ordered Hf0.5Ti0.5TaO4 (I4/mmm) was studied in DFT (r2SCAN) (remark: doubtful: it includes the strain energy of another functional's geometry), where its ΔH_mix relative to HfTaO4 (P4/mmm) and TiTaO4 (P4/mmm) equals -29.33 meV per atom.